Simulation summary

Q: What does G0W0 from r2SCAN (with r2SCAN's spin-orbit coupling added) give for Ag2Ga2Te3S in C2?
A: The calculated G0W0+SOC direct band gap is 1.39 eV and the calculated Eg,dir − Eg (G0W0+SOC) is 0.00 eV.

Q: What does r2SCAN+rVV10 give for K2PtCl6-type rubidium hexachlorozirconate?
A: The mass per unit volume is 3.10 g cm⁻³, the ΔE vs. competing phases is -134 meV/atom and the cohesive energy per atom is 4.05 eV/atom.
As measured, Rb2ZrCl6 (Fm-3m) has a density of 2.94 g/cm³ (298 K).

Task: estimate the DFT-r2SCAN result for a (011)-oriented surface of Mn2CoGe in Imm2.
Answer: specific surface energy 1.7 J/m^2

Task: estimate the DFT-r2SCAN result for YZrSn in P4/nmm.
Answer: compression modulus 79 GPa

Q: What does DFT-HSE06 give for Hf3ZrO8 in I-42m?
A: The calculated energy band gap is 6.2 eV.

Q: What does DFT-r2SCAN give for Sc3OsO in Cmcm?
A: The elongation of the equilibrium crystal habit is 1.15, the flatness of the equilibrium crystal habit is 1.02, the fraction of the Wulff shape covered by the predominant {hkl} family is 22 %, the Wulff-averaged surface energy is 1.485 J/m^2, the formation energy ΔEf for a 5 nm crystallite is -1.338 eV/atom and the particle sphericity from the Wulff construction is 0.95.

Task: estimate the DFT (LDA) result for a (130)-oriented surface of Zr3InN in Cmcm.
Answer: specific surface energy 1.9 J/m^2

Task: estimate the DFT-HSE06 result for La2Si3O9 in P6_3/m.
Answer: calculated minimum vertical gap between the valence and conduction bands 6.45 eV, mass per unit volume 4.06 g cm⁻³ and ΔE vs. competing phases 34 meV/atom